Calculated properties

Ca2IrNi3P4 [P-4m2]; PBEsol+DMFT; largest persistent d-electron local moment in the paramagnet: 0.161 μ_B; largest equal-time local magnetic moment of any d shell: 1.001 μ_B; effective mass enhancement: 1.175
Sc3CoCu2 [P4/mmm], on the lattice of Sc3CoAu2; PBEsol+DMFT; largest persistent d-electron local moment in the paramagnet: 0.355 μ_B; largest equal-time local magnetic moment of any d shell: 1.458 μ_B; effective mass enhancement: 1.296